Relaxed structures from a DFT study of the aqueous cleavage of the Si-O bond of Si(CH3)3-OSiH3 (a cluster model of a low-k organosilicate) by H3PO4 with H3O⁺; 3 further explicit waters, its parts already together

They can include metastable forms and fragments. Learned potentials proposed many of the starting structures.

The reactants' complex (3 C, 24 H, 9 O, 1 P and 2 Si atoms, charge +1, singlet), relaxed in B3LYP-D4 in a continuum of water:
39
pbc="F F F"
C -3.287 0.265 -0.831
Si -2.21 1.676 -0.283
C -3.07 3.321 -0.418
C -1.516 1.403 1.422
O -0.89 1.699 -1.364
Si 0.227 2.871 -1.759
O -0.291 -0.645 -2.35
P 0.714 -1.363 -1.412
O -0.058 -1.783 -0.133
O 1.902 -0.46 -1.05
O 1.199 -2.579 -2.226
O 1.35 -3.133 1.517
O 2.39 -4.277 -0.792
O 2.753 -1.24 2.879
O 2.067 0.715 1.103
H -2.758 -0.697 -0.746
H -4.189 0.215 -0.199
H -3.609 0.394 -1.877
H -3.427 3.503 -1.445
H -3.943 3.341 0.256
H -2.406 4.152 -0.13
H -0.799 2.197 1.688
H -2.322 1.409 2.174
H -1.002 0.43 1.482
H -0.448 3.994 -2.45
H 0.887 3.37 -0.53
H 1.215 2.238 -2.657
H -0.577 0.272 -2.032
H 1.731 -3.299 -1.677
H 1.933 0.056 -0.101
H 1.883 -2.511 2.077
H 0.473 -2.316 0.573
H 0.861 -3.706 2.129
H 2.152 -3.969 0.115
H 3.357 -4.213 -0.847
H 2.473 -1.091 3.797
H 3.714 -1.376 2.927
H 2.307 0.049 1.798
H 1.213 1.088 1.375
